Simulation summary

formula	case	theory	remark	average net cation charge from Bader analysis in cation layer 7, counted from the termination with the higher vacuum level [e]
unsupported 7-cation-layer (110) slab cleaved from ferroelectric o-HfO<sub>2</sub> (Pca21)	bulk polarization along c, pristine surfaces	r2SCAN+rVV10	not checked against measurements	2.58